Al5Co3Ni4Ti2 (P4mm), Li at the Ni position (site 3 of 4), Li doping level: 25% by DFT (r2SCAN) → density of states within about 0.4 eV of the Fermi level 0.546 states/eV per atom, spin polarisation near the Fermi level 14.28 %, net spin moment of the cell 1.857 μB, largest spin moment on one atom 0.878 μB
MoReS2Te2 (P3m1), Bi at the Re position (site 1 of 2), 1 in every 6 substituted by HSE06+D3(BJ) → density of states within about 0.4 eV of the Fermi level 0.308 states/eV per atom
TiNb2Ge6 (C222) by r2SCAN+SOC → density of states within about 0.4 eV of the Fermi level 0.305 states/eV per atom
CaIr2Si2Sr (P4mm), neutral Ir antisite on the Si site (site 2 of 2), 24-atom supercell by DFT (PBEsol) → density of states within about 0.4 eV of the Fermi level 0.514 states/eV per atom
Ge2Ni5S8Sb (P-42m), pair in the middle configuration by DFT (PBEsol) → density of states within about 0.4 eV of the Fermi level 0.699 states/eV per atom
hexagonal close-packed Ru, Gd substitutional, 1 in every 36 substituted by DFT (PBEsol) → density of states within about 0.4 eV of the Fermi level 0.855 states/eV per atom, spin polarisation near the Fermi level -0.20 %, net spin moment of the cell 6.877 μB, largest spin moment on one atom 6.884 μB
Ge3Sb2SeTe5 (Cm), neutral Ge vacancy (site 1 of 3), 33-atom cell by rVV10 → density of states within about 0.4 eV of the Fermi level 0.311 states/eV per atom
AlCuMo2Ru4 (R-3m), neutral vacant Mo site, 32-atom supercell by r2SCAN+SOC → density of states within about 0.4 eV of the Fermi level 0.548 states/eV per atom
Ca3LaSn12 (P4/mmm) by r2SCAN+SOC → density of states within about 0.4 eV of the Fermi level 0.431 states/eV per atom
NiAs-type CoSb (P63/mmc), (11-20) surface, 5.7 Å film by DFT (r2SCAN) (remark: doubtful) → density of states within about 0.4 eV of the Fermi level 0.783 states/eV per atom, spin polarisation near the Fermi level -19.35 %, largest spin moment on one atom 1.485 μB
TiMoSiGe (Pmm2) by HISS → density of states within about 0.4 eV of the Fermi level 0.420 states/eV per atom
Ga2In6Sr (P4/mmm) by DFT (PBEsol) → density of states within about 0.4 eV of the Fermi level 0.430 states/eV per atom
La4PtSeS2 (P2/m), N substituting for S (site 1 of 2), 1 in 8 by hybrid DFT (HSE06) → density of states within about 0.4 eV of the Fermi level 0.488 states/eV per atom
Co7IrRh6 (P3m1) by hybrid DFT (HSE06) (remark: doubtful: the cell isn't fully relaxed) → density of states within about 0.4 eV of the Fermi level 0.544 states/eV per atom, spin polarisation near the Fermi level -22.33 %, largest spin moment on one atom 2.392 μB
Co3CuNbTa (Amm2) by DFT (PBEsol) → density of states within about 0.4 eV of the Fermi level 1.347 states/eV per atom
Fe2Ge3Mn3 (P6_3/mcm), Si at the Ge position, 1 in every 12 substituted by hybrid DFT (HSE06) → density of states within about 0.4 eV of the Fermi level 0.254 states/eV per atom, spin polarisation near the Fermi level -23.14 %, net spin moment of the cell 59.28 μB, largest spin moment on one atom 3.673 μB
Ir2La2P3Pt2 (I-4m2), neutral vacant La site, 36-atom supercell by hybrid DFT (HSE06) → density of states within about 0.4 eV of the Fermi level 0.210 states/eV per atom
Ir4ScY3 (P4/mmm) by HSE12s → density of states within about 0.4 eV of the Fermi level 0.263 states/eV per atom
Mo12PtSi3 (Pmmm) by r2SCAN+SOC → density of states within about 0.4 eV of the Fermi level 0.494 states/eV per atom
C2Hf3N (P-3m1), neutral vacant N site, 54-atom supercell by r2SCAN+SOC → density of states within about 0.4 eV of the Fermi level 0.153 states/eV per atom
La4Bi2AsN2 (C2/m) by DFT (PBEsol) → density of states within about 0.4 eV of the Fermi level 0.340 states/eV per atom
Al6AuPd5 (P2/m) by optB88-vdW → density of states within about 0.4 eV of the Fermi level 0.276 states/eV per atom
Cu2Ga9Y3 (C2/m), Al at the Ga position (6-fold site), 1 in every 18 substituted by r2SCAN+D3(BJ)-ATM (remark: doubtful: the cells may differ in a second way, such as a distortion that only some of them made, so their differences needn't come from the stated change) → density of states within about 0.4 eV of the Fermi level 0.300 states/eV per atom
Rh5CuAl6 (Immm) by DFT (PBEsol) → density of states within about 0.4 eV of the Fermi level 0.349 states/eV per atom, shear modulus (Hill average) 79.06 GPa, Young's modulus (Hill average) 209.1 GPa, Poisson's ratio (Hill average) 0.323, longitudinal speed of sound in a polycrystal 6.223 km/s, transverse speed of sound in a polycrystal 3.184 km/s
Ba2HfFeO6 (Fm-3m), neutral O vacancy, 30-atom cell by DFT (r2SCAN) → density of states within about 0.4 eV of the Fermi level 0.110 states/eV per atom, spin polarisation near the Fermi level 99.28 %, net spin moment of the cell 14 μB, largest spin moment on one atom 3.877 μB
MnScSi (P4/nmm) by DFT (PBEsol) → density of states within about 0.4 eV of the Fermi level 0.807 states/eV per atom, spin polarisation near the Fermi level -9.97 %, shear modulus (Hill average) 60.98 GPa, Young's modulus (Hill average) 156.5 GPa, elastic constant C11 160.5 GPa, elastic constant C12 117.0 GPa
CdPb2SnTe4 (P4mm) by vdW-DF2 → density of states within about 0.4 eV of the Fermi level 0.208 states/eV per atom
Sr5Ga9 (R-3m), Y substituting for Sr (16-fold site), 1 in 10 by vdW-DF-C09 → density of states within about 0.4 eV of the Fermi level 0.394 states/eV per atom
N2SiTi4 (Cmcm), neutral Ti antisite on the Si site, 42-atom supercell by DFT (r2SCAN) → density of states within about 0.4 eV of the Fermi level 0.532 states/eV per atom
Nb8Ta3 (C2/m), neutral vacant Nb site (next to 4 Nb and 4 Ta), 33-atom supercell by hybrid DFT (HSE06) → density of states within about 0.4 eV of the Fermi level 1.118 states/eV per atom
AlAs3In5Sb3 (Amm2), neutral vacant In site (5-fold site), 24-atom supercell by mBEEF → density of states within about 0.4 eV of the Fermi level 0.361 states/eV per atom
Ti5CN4 (I4/mmm) by optB88-vdW → density of states within about 0.4 eV of the Fermi level 0.407 states/eV per atom